compound, symmetry, system, theory, electron work function [eV]
tetragonal intermetallic BaMgPt₂Al(100) slab, I4̄m2, slab thickness = 4.3 Å, PBEsol, 2.77